crystal, symmetry, theory, remark, net magnetic moment μ [Bohr magnetons per atom]
Sr2BN2I, "P-6m2, No. 187", r²SCAN+rVV10, -, 0.00
SrMgSnS4, "I-4, No. 82", DFT-r2SCAN, -, 0.00
Ba3Fe2ReO9, P63/mmc, DFT-r2SCAN, the magnetic order is undecided, 0.00
CuMnF5, "P-1, No. 2", DFT-r2SCAN, -, 0.43